{"formula": "thermal ALD of Ru on Ru(10-15) using (ethylbenzene)(1,3-cyclohexadiene)Ru(0) followed by H₂O", "case": "doses: 10 Pa for 2 s then 100 Pa for 10 s, with 5 s purges, PhEt: ethylbenzene, chd: 1,3-cyclohexadiene", "xc": "a mean-field microkinetic model on RPBE//rev-vdW-DF2 (worse than guessing on published processes)", "remark": "this model missed its lab check; every site acts as a step edge in the model; the precursor already loosens a ligand as it lands; the model has no sink for the precursor's carbon, so any that stays limits growth; no sign that the precursor is stable; near this end, growth that counts as self-limited may still rise with the dose", "highest temperature of the ALD window, scanned from 50 to 400 °C [°C]": 300}
{"formula": "thermal ALD of Pt on Pt(111) from Pt(CH3)3Cp, then CH3CH2I, then H2", "case": "doses: 10 Pa for 2 s then 100 Pa for 10 s then 100 Pa for 10 s, with 5 s purges", "xc": "a mean-field microkinetic model on optB88-vdW//rev-vdW-DF2 (worse than guessing on published processes)", "remark": "this model missed its lab check; the precursor already loosens a ligand as it lands; the model has no sink for the precursor's carbon, so any that stays limits growth; no sign that the precursor is stable; the window has gaps", "highest temperature of the ALD window, scanned from 50 to 400 °C [°C]": 125}
{"formula": "Mo-on-Mo(111) thermal ALD (precursor: Mo(C3H5)(C5H5)(CO)2, first co-reactant: O₂, second co-reactant: H₂)", "case": "doses: 10 Pa for 2 s then 100 Pa for 10 s then 100 Pa for 10 s, with 5 s purges", "xc": "a mean-field microkinetic model on optB88-vdW//rev-vdW-DF2 (worse than guessing on published processes)", "remark": "this model missed its lab check; the precursor already loosens a ligand as it lands; the model has no sink for the precursor's carbon, so any that stays limits growth; no sign that the precursor is stable; saturation is unsure, as dense layers rebuild the surface", "highest temperature of the ALD window, scanned from 50 to 400 °C [°C]": 400}
{"formula": "thermal Ni(CH₂CHCH₂)₂–Si₃H₈ ALD of NiSi onto a NiSi(010) slab terminated by both Ni and Si (axes b < a < c)", "case": "doses: 10 Pa for 2 s then 100 Pa for 10 s, with 5 s purges", "xc": "a mean-field microkinetic model on RPBE//rev-vdW-DF2 (worse than guessing on published processes)", "remark": "this model missed its lab check; growth from the precursor alone may be false; the precursor already loosens a ligand as it lands; the model has no sink for the precursor's carbon, so any that stays limits growth; no sign that the precursor is stable; saturation is unsure, as dense layers rebuild the surface; a dose's limit may be the assumed depth at some temperatures; near this end, the deposit may be partly another silicide or the metal; near this end, the cycles swing, perhaps falsely, and their mean is taken", "highest temperature of the ALD window, scanned from 50 to 400 °C [°C]": 75}